Computed values

formula, space group, system, theory, remark, substitution energy E_sub [eV]
PbSnSSe, Cm, "Br(S) (site 1 of 2), on 1 of 9 sublattice sites", MACE-MPA-0 (machine-learned potential), -, -0.3
LaRuPdSi2, I-4m2, "Zr substituting for La, 1 in 9", PBEsol, -, 0.6
Ru2Al3, I4/mmm, "Pt(Ru), on 1 of 10 sublattice sites", r2SCAN, -, -0.9
Sc4RuCu2Ga, R-3m, "Si(Ga), on 1 of 4 sublattice sites", HSE06, -, -0.2
PtTe, R-3m, "Se(Te), on 1 of 26 sublattice sites", r2SCAN+D3(BJ), -, 0.1
HfPtS2Se2, P-3m1, "I(Se), on 1 of 8 sublattice sites", MS0, doubtful: it includes the strain energy of another functional's geometry, 1.2
Sr2SnO4, P42/ncm, "W substituting for Sn, 1 in 4", LDA, doubtful: it includes the strain energy of another functional's geometry, -0.1
HfTeSe4, -, "Cl(Se) (next to 2 Hf and 1 Te) in a sheet, on 1 of 24 sublattice sites", r2SCAN, doubtful, -0.3
ordered CdSe0.625Te0.375, Pm, "Sb(Se) (site 1 of 5), on 1 of 10 sublattice sites", PET-OMAD-S (machine-learned potential), -, 1.9
V3Cr3Mn2, Pmmm, "Ni substituting for Cr (next to 2 Cr and 6 V), 1 in 12", SOGGA, doubtful: it includes the strain energy of another functional's geometry, 0.5
Cu2In, Fd-3m, "Ga(In), on 1 of 8 sublattice sites", r2SCAN+SOC, -, 0.2
Rh4Cu5, I4/mmm, "Ni substituting for Cu (next to 4 Cu and 8 Rh), 1 in 15", PBEsol, -, 0.0